Compound  Symmetry  Case  Functional  Result
Hf1 N3 Ta1  Pnma, no. 62  Sb_Hf  the study of a defect (r2SCAN, against HSE06's band edges)  defect formation enthalpy at mid-gap E_F under the growth conditions most favourable to the defect 4.36 eV; defect formation energy E_f (most stable site, E_F at mid-gap, growth conditions favoring the defect) 4.36 eV
O2 Sn3 Sr9  P-3m1, no. 164  Clᵢ  the study of a defect (r2SCAN, against HSE06's band edges)  defect formation enthalpy at mid-gap E_F under the growth conditions most favourable to the defect 0.34 eV; interstitial E_f at E_F = E_g/2 (elemental chemical potential) -3.99 eV
Hg2 Se3 Zn1  Cc, no. 9  Beᵢ  the study of a defect (r2SCAN+rVV10, against HSE06's band edges)  defect formation enthalpy at mid-gap E_F under the growth conditions most favourable to the defect 0.77 eV; interstitial E_f at E_F = E_g/2 (elemental chemical potential) -0.61 eV
O4 Sn1 Ti1  Cmmm, no. 65  Cu_Ti  the study of a defect (r2SCAN, against HSE06's band edges)  defect formation enthalpy at mid-gap E_F under the growth conditions most favourable to the defect 1.79 eV
Al1 As1 Se1 Zn1  R3m, no. 160  Si_As  the study of a defect (r2SCAN, against HSE06's band edges, with one trapped carrier's self-interaction removed)  defect formation enthalpy at mid-gap E_F under the growth conditions most favourable to the defect 0.87 eV
Sc3RhO6  R-3  interstitial Pd  the study of a defect (r2SCAN, against HSE06's band edges)  defect formation enthalpy at mid-gap E_F under the growth conditions most favourable to the defect 4.96 eV; interstitial E_f at E_F = E_g/2 (elemental chemical potential) 4.96 eV; defect formation energy E_f (most stable site, E_F at mid-gap, growth conditions favoring the defect) 4.96 eV
P4 Si1 Sn1 Zn2  I-4, no. 82  Hᵢ  the study of a defect (r2SCAN, against HSE06's band edges)  defect formation enthalpy at mid-gap E_F under the growth conditions most favourable to the defect 1.66 eV
As1 Be2 P3 Sn2  C2, no. 5  Bi_Sn  the study of a defect (r2SCAN, against HSE06's band edges)  defect formation enthalpy at mid-gap E_F under the growth conditions most favourable to the defect 1.62 eV; defect formation energy E_f (most stable site, E_F at mid-gap, growth conditions favoring the defect) 1.62 eV
orthorhombic SnWO₄  -  Agᵢ  the study of a defect (r2SCAN, against HSE06's band edges)  defect formation enthalpy at mid-gap E_F under the growth conditions most favourable to the defect 1.51 eV; formation energy of interstitial Ag at mid-gap, referenced to elemental Ag 1.51 eV
Al6 O11 Sr2  Pnnm, no. 58  Cuᵢ  the study of a defect (r2SCAN, against HSE06's band edges)  defect formation enthalpy at mid-gap E_F under the growth conditions most favourable to the defect 1.89 eV; formation energy of interstitial Cu at mid-gap, referenced to elemental Cu 1.89 eV
Al1 Cu1 Hg2 S4  I-4, no. 82  Fᵢ  the study of a defect (r2SCAN, against HSE06's band edges, with one trapped carrier's self-interaction removed)  defect formation enthalpy at mid-gap E_F under the growth conditions most favourable to the defect 1.85 eV; interstitial E_f at E_F = E_g/2 (elemental chemical potential) -2.22 eV
Cu1 In1 Se4 Sn1  I-4, no. 82  Gaᵢ  the study of a defect (r2SCAN, against HSE06's band edges)  defect formation enthalpy at mid-gap E_F under the growth conditions most favourable to the defect 1.79 eV; interstitial E_f at E_F = E_g/2 (elemental chemical potential) 0.53 eV
Cd1 Cu2 Ge1 S3 Te1  Cm, no. 8  P_S  the study of a defect (r2SCAN, against HSE06's band edges)  defect formation enthalpy at mid-gap E_F under the growth conditions most favourable to the defect 0.91 eV
Cd2 Mg1 Se4 Zn1  I-4, no. 82  Cu_Cd  the study of a defect (r2SCAN+rVV10, against HSE06's band edges, with one trapped carrier's self-interaction removed)  defect formation enthalpy at mid-gap E_F under the growth conditions most favourable to the defect 0.38 eV; defect formation energy E_f (most stable site, E_F at mid-gap, growth conditions favoring the defect) 0.38 eV
La1 O6 Y3  Ia-3, no. 206  Mgᵢ  the study of a defect (r2SCAN, against HSE06's band edges, with one trapped carrier's self-interaction removed)  defect formation enthalpy at mid-gap E_F under the growth conditions most favourable to the defect -1.27 eV; interstitial E_f at E_F = E_g/2 (elemental chemical potential) -1.34 eV
Mg3V2O8  Cmce  Ag on Mg's site  the study of a defect (r2SCAN, against HSE06's band edges)  defect formation enthalpy at mid-gap E_F under the growth conditions most favourable to the defect 1.37 eV